ordered Hf0.5Zr0.5O2 (space group Pc), tantalum-yttrium pair (Ta_Hf–Y_Hf), polar orthorhombic phase, Hf and Zr in alternate (001) planes, charge +1, spin 1/2, about C1 symmetry, nucleus: O with 2 Hf at 2.12 to 2.21 Å, 1 Zr at 2.28 Å and 1 O at 2.33 Å, with the most spin / PBEsol on HSE06 geometries (remark: a lower, rearranged state exists) / isotropic ¹⁷O HFCC: -28.9 MHz / anisotropic part b of the ¹⁷O hyperfine interaction (A∥ = a_iso + 2b): -66.4 MHz / ¹⁷O nuclear quadrupole coupling e²Qq/h: -6.05 MHz / ∫(ρ↑ − ρ↓) dV over the atom's Voronoi cell: 0.433 electrons
beta-gallium oxide, lithium-titanium pair (Li_Ga–Ti_Ga), charge +2, spin 3/2, on the Ga site with 4 O at a mean 1.84 Å and the Ga site with 6 O at a mean 2.00 Å, about Cs symmetry, nucleus: O with 3 Ga at 1.86 to 1.99 Å, 4.9 Å from the atom with the most spin, mean of 2 alike / r2SCAN on HSE06 geometries (remark: the ground state is unsure; in a test radical the isotropic part was over 25% off the all-electron value) / isotropic ¹⁷O HFCC: -15.0 MHz / anisotropic part b of the ¹⁷O hyperfine interaction (A∥ = a_iso + 2b): -10.0 MHz
cubic yttrium oxide (space group Ia-3), hafnium-vacancy pair (Hf_Y–V_Y), charge -1, spin 1/2, on the Y site with 6 O at a mean 2.28 Å and the Y site with 6 O at a mean 2.28 Å, about C1 symmetry, nucleus: O with 4 Y at 2.26 to 2.33 Å, 2.79 Å from the atom with the most spin / r2SCAN on HSE06 geometries (remark: this charge is never the stable one; in a test radical the isotropic part was over 25% off the all-electron value) / isotropic ¹⁷O HFCC: -9.64 MHz / anisotropic part b of the ¹⁷O hyperfine interaction (A∥ = a_iso + 2b): -9.99 MHz
monoclinic ZrO2 (space group P21/c), Sr on Zr's site next to a vacancy of O, charge +1, spin 1/2, on the O site with 3 Zr at a mean 2.09 Å, about C1 symmetry, nucleus: O with 3 Zr at 2.17 to 2.34 Å and 1 O at 2.24 Å, with the most spin / r2SCAN on HSE06 geometries (remark: this charge is never the stable one; in a test radical the isotropic part was over 25% off the all-electron value) / isotropic ¹⁷O HFCC: -82.3 MHz / anisotropic part b of the ¹⁷O hyperfine interaction (A∥ = a_iso + 2b): -103 MHz